Calculated properties

Task: estimate the r²SCAN result for monoclinic Sn4Cu4Tm3 (space group C2/m).
Answer: states at the Fermi level per eV per atom of its element (Tm 5d) 0.36, states at the Fermi level per eV per atom of its element (Cu 3d) 0.066, states at the Fermi level per eV per atom of its element (Sn 5s) 0.012 and states at the Fermi level per eV per atom of its element (Sn 5p) 0.17

Q: What does r²SCAN give for hexagonal Be4Ni2Si (space group P63mc)?
A: The colour CIELAB (L*) is 80, the colour CIELAB (a*) is -2, the colour CIELAB (b*) is 5 and the colour CIELAB (C*) is 5.

Task: estimate the HSE result for tetragonal UDyBa2O6 (space group I4/m) (remark: 4f moments left out).
Answer: sizes of the largest moments within atomic spheres (U) 0.88 μB

Task: estimate the r²SCAN result for tetragonal Pt9RhTi2 (space group P4/mmm).
Answer: states at the Fermi level 0.90 per eV per atom

Q: What does r²SCAN give for tetragonal Ni3CoLa2Ge4 (space group P-4m2)?
A: The resistivity times mean free path along worst axis is 36.5 ×10⁻¹⁶ Ω m².

Task: estimate the r²SCAN result for tetragonal ordered Hf0.5Ti0.5PdCuAl (space group P-4m2).
Answer: elastic constant (C11) 244 GPa, elastic constant (C12) 89.5 GPa, elastic constant (C13) 146 GPa, elastic constant (C33) 188 GPa, elastic constant (C44) 77.7 GPa and elastic constant (C66) 21.8 GPa

Task: estimate the r²SCAN result for Ta6Mo5Co (space group Immm).
Answer: field gradient Vzz (Co) 1.11 ×10²¹ V/m², field gradient's asymmetry (Co) 0.16, quadrupole coupling size (Co) 11.3 MHz and highest NQR line (Co) 2.41 MHz

Q: What does r2SCAN+rVV10 give for triclinic C14H13ClCuN2O6 (space group P-1)?
A: The calculated band gap is 1.68 eV.

Task: estimate the r2SCAN+U shifted to the HSE06 gap result for rhombohedral Ba2NiB2O6 (space group R-3m).
Answer: onset of direct absorption at 1 per μm 5.53 eV, calculated onset above band gap 0.36 eV, onset of direct absorption at 10 per μm 5.90 eV, direct absorption at 589 nm 0.00 per μm and efficiency of an ideal solar cell 0.5 μm thick by direct absorption 0.0 %

Q: What does r²SCAN give for monoclinic URbO3Cl (space group P21/m)?
A: The shear modulus is 15.9 GPa, the Young's modulus is 39.8 GPa, the Poisson ratio is 0.25, the density is 5.30 g/cm³, the hydrostatic bulk modulus is 22.4 GPa and the universal anisotropy index is 2.2.

Q: What does r2SCAN+U give for monoclinic Th3Ce3O11 (space group Pm)?
A: The calculated band gap with spin-orbit coupling is 0.00 eV.

Q: What does r²SCAN give for tetragonal IrRhLa2As2O2 (space group P-4m2)?
A: The interband ε2 (3 eV) is 7.8 and the interband ε2 (5 eV) is 6.9.

Q: What does r²SCAN give for trigonal In2Pd2Sc (space group P-3m1)?
A: The bulk modulus is 107 GPa.

Task: estimate the r²SCAN result for GaOsO4 (space group I41md).
Answer: mean Bader basin volume (Ga) 7.0 Å³, mean Bader basin volume (Os) 10.7 Å³ and mean Bader basin volume (O) 11.2 Å³

Task: estimate the r²SCAN result for tetragonal AuK2H5 (space group I4mm).
Answer: electron density of states mass 1.2 m_e, effective density of conduction states at 300 K 3.3e+19 per cm³, distance to the next conduction band 2.87 eV, hole mass 2.5 m_e, hole density of states mass 7.7 m_e and effective density of valence states at 300 K 5.3e+20 per cm³

Task: estimate the r²SCAN result for monoclinic Ir2MnNa2S6 (space group C2/m).
Answer: nearest neighbours (Ir–S) 2.38 Å, nearest neighbours (Mn–S) 2.38 Å and nearest neighbours (Na–S) 2.86 Å

Q: What does r²SCAN give for hexagonal Al2RhSc6 (space group P-62m)?
A: The width of hyperbolic range is 0.00 eV and the mean interband ε2 from 800 to 2500 nm is 34.

Q: What does r²SCAN give for orthorhombic RhNi2Mn3As3 (space group Amm2)?
A: The net moment is 0.00 μB per atom.

Q: What does r²SCAN give for monoclinic Sn2FeLa8 (space group C2/m)?
A: The field gradient Vzz (Fe) is 8.17 ×10²¹ V/m², the field gradient's asymmetry (Fe) is 0.24, the field gradient Vzz (Sn) is -4.23 ×10²¹ V/m² and the field gradient's asymmetry (Sn) is 0.85.

Q: What does r2SCAN+rVV10 give for monoclinic PdSr2As2 (space group C2/m)?
A: The reflectance (450 nm) is 39 %, the reflectance (550 nm) is 37 %, the reflectance (633 nm) is 34 % and the reflectance (650 nm) is 33 %.

Task: estimate the r²SCAN result for tetragonal RuMnNb6 (space group I4/mmm).
Answer: mean Bader basin volume (Nb) 16.6 Å³, mean Bader basin volume (Mn) 14.5 Å³ and mean Bader basin volume (Ru) 20.7 Å³

Task: estimate the r²SCAN result for LiAlF4 (space group P21/c).
Answer: electron mass (at 6° from c) 0.58 m_e, electron mass (along b) 0.62 m_e and electron mass (at 6° from the normal to the bc plane) 0.66 m_e

Task: estimate the r²SCAN result for ScCuGe (space group P63mc).
Answer: reflectance (450 nm) 48 %, reflectance (550 nm) 58 %, reflectance (633 nm) 58 % and reflectance (650 nm) 57 %

Task: estimate the r²SCAN result for orthorhombic CuIr6Rh5 (space group Immm).
Answer: states at the Fermi level per eV per atom of its element (Rh 4d) 1.28, states at the Fermi level per eV per atom of its element (Ir 5d) 1.11 and states at the Fermi level per eV per atom of its element (Cu 3d) 0.47